First-principles data

At the r²SCAN+D3(BJ) level, C₁₀H₆S₂ in P1̄, no. 2 (at 1 GPa) (remark: without LO-TO splitting) shows a highest optical phonon frequency at Γ of 3260 cm⁻¹.
According to DFT (r2SCAN), Sr6In2O in Fm-3m has a cell volume per atom of 34 Å^3/atom.